triclinic ordered Sr₁.₂₅Ca₀.₇₅Ni (P1) by vdW-DF2 -> DOS near E_F (about ±0.4 eV) 0.934 states/eV per atom
monoclinic Mn₃Fe₄ (C2/m) by DFT-HSE06 -> net magnetization 3.07 μB per atom
monoclinic HfPtSe₃Te (Cm) by DFT-r2SCAN -> computed VBM–CBM gap 0.00 eV
orthorhombic IrCuZn₆ (Pmm2), Va_{Cu}⁰ center, 32-atom simulation cell by DFT-PBEsol -> DOS near E_F (about ±0.4 eV) 0.311 states/eV per atom
trigonal AgAlSe₂ (silver aluminium diselenide) (P3m1), Ge_{Al} center, Ge doping level: 25% by DFT-HSE06 -> computed E_gap (HOMO-LUMO) 0.000 eV
tetragonal strontium molybdate(VI), Sc_{Mo} center, 1 of 4 replaced by revTPSS -> computed widest gap in the density of states around E_F 2.710 eV, computed E_gap (HOMO-LUMO) 0.310 eV
monoclinic Hf₂VS₃Se₃ (Cm), atomically thin sheet, number of layers: 1 by HSE06+D3(BJ) -> maximum atom-resolved spin moment 1.161 Bohr magnetons
rhombohedral MgAu₄CuAl₂ (R3̄m) by DFT-HSE06 (remark: doubtful) -> DOS near E_F (about ±0.4 eV) 0.206 states/eV per atom
tetragonal CaMgLa₂ (P4/mmm) by WC (remark: doubtful: it includes the strain energy of another functional's geometry) -> ΔE_f 0.03 eV per atom
monoclinic SrLa₂Ag₂Al₇ (C2/m), In_{Ag} center, 1 of 6 replaced by SG4 (remark: doubtful: it includes the strain energy of another functional's geometry) -> substitutional energy 0.28 eV
rhombohedral LiBa₅Nb₄O₁₅ (R3̄m), Nbᵢ⁰ center, 25-atom simulation cell by DFT-HSE06 -> DOS near E_F (about ±0.4 eV) 0.238 states/eV per atom
monoclinic TaNb₆Ru₇ (C2/m) by DFT-PBEsol (remark: without LO-TO splitting) -> ω_max(Γ) 255 1/cm
V3CrMn (Cmcm), (001) surface, 8.1 Å film by r2SCAN+rVV10 -> work function 4.89 eV
orthorhombic Sr₂GeO₄ (strontium orthogermanate) (Fddd), (010) surface, 7.8-Å-thick slab by DFT-PBEsol -> surface energy γ 1.01 J/m²
Ca2Sn2AsP (P4mm) by DFT-PBEsol -> computed VBM–CBM gap 0.00 eV
AuAsTe (C2/m) by DFT-HSE06 (remark: doubtful: it includes the strain energy of another functional's geometry) -> ΔE_f 0.05 eV per atom
Ca2BeN2 (I4/mmm) by DFT-HSE06 -> computed minimum direct energy gap 2.074 eV
IrAsTe (P213), (001) surface, 12.3 Å film by BLYP (remark: doubtful: it includes the strain energy of another functional's geometry) -> surface energy γ 0.81 J/m²
triclinic GeSiC (P1), Hᵢ⁰ center, 48 atoms per supercell, pure elements as reference by r2SCAN+rVV10+SOC (remark: doubtful: it includes the strain energy of another functional's geometry) -> defect formation energy 0.24 eV
CdO (Fm-3m), neutral Li interstitial, 32-atom cell by DFT-r2SCAN -> largest host-atom relaxation distance 0.281 Å
rock-salt indium monoarsenide (Fm3̄m), Feᵢ⁰ center, In-rich case, periodic cell with 32 atoms by MACE-MPA-0 (machine-learned potential) -> defect formation energy -0.42 eV
tetragonal NaZn₂GaO₄ (I4̄2m) by DFT-HSE06 -> ΔE_f -1.73 eV per atom
BiSbS3 (C2/m) by rev-vdW-DF2 -> volume per atom 24.9 Å^3/atom
monoclinic La₂YIn₃Te₆ (C2/m), (010) surface, 20.0-Å-thick slab by DFT-HSE06 -> ionisation energy 3.76 eV